Task: estimate the DFT (r2SCAN) result for trigonal Mg2Y3In (space group P-3m1).
Answer: cell parameter a 5.346 Å, c lattice constant 6.557 Å, calculated density 4.401 g cm⁻³, mean nearest-neighbour distance 3.218 Å and minimum atomic pair distance r_min 3.199 Å

Task: estimate the HISS+SOC result for rhombohedral CaLa2ZrO6(10-10) surface (space group R-3) (slab thickness = 5.2 Å).
Answer: calculated Eg^dir 4.654 eV

Q: What does PBEsol+SOC give for rhombohedral SrCaRuCuO6 (space group R3) (remark: doubtful: the cell and its end members may not have kept one structure)?
A: The mixing enthalpy with respect to R3 Ca2RuCuO6 and R3 Sr2RuCuO6 is 8.550 meV/atom.

Q: What does WC give for Pd substituting for Si (site 2 of 4) in SiO2 (space group P1) (1 in 8) (remark: doubtful: it includes the strain energy of another functional's geometry)?
A: The energy of substitution is 10.15 eV.